{"compound": "bixbyite In2O3", "space_group": "Ia-3", "system": "Al on In's site next to Mg on In's site, charge 0, spin 1/2, on the In site with 6 O at a mean 2.18 Å and the In site with 6 O at a mean 2.19 Å, about C1 symmetry, nucleus: In with 6 O at 2.12 to 2.26 Å, 2.26 Å from the atom with the most spin", "method": "PBEsol on HSE06 geometries", "remark": "a lower, rearranged state exists", "C_Q(¹¹⁵In) [MHz]": -149, "net spin within the atom's Voronoi cell [electrons]": -0.005}